When CuGeON (Pmc21) is calculated with Boltzmann equation in the hybrid HSE06, the relative weight of the Wigner coherence term in κ_lat at 300 K (BTE with the HSE06 hybrid functional) is 0.46 %, the ratio of maximum to minimum directional lattice thermal conductivity at 300 K from the Boltzmann transport equation with HSE06 is 1.30, the κL along the lowest-κ direction at 300 K (HSE06, BTE) is 24.96 W/(m K), the HSE06-BTE average phonon linewidth normalized by frequency at 300 K is 0.89 % and the orientation-averaged phonon thermal conductivity at 300 K calculated with the HSE06 hybrid functional is 28.4 W/(m K).